First-principles data

Sr4SiGeF16 (C2/m)
functional: r2SCAN
mixing energy relative to Sr2SiF8 and Sr2GeF8 in the C2/m structure: 1.384 meV per atom